Simulation summary

r²SCAN run on VZrS2Se2 [P3m1] finished: computed band gap = 0.00 eV
PET-OMAD-S (machine-learned potential) run on La2Pt3Pd3 [P-4m2], ε_biax = -2% in the (100) plane finished: energy relative to the unstrained cell = 12.90 meV/atom, mean in-plane stress, positive in tension = -6.050 GPa